DFT results

InAlO3 (R32); TPSS; calculated minimum direct band gap 2.679 eV